- NbRhPb [F4̄3m]: DFT-PBEsol reciprocal of the direction-averaged inverse hole effective mass 0.427 m_e, shear modulus (VRH average) 54.83 GPa, E_VRH 147.7 GPa, c11 236.3 GPa, c12 122.3 GPa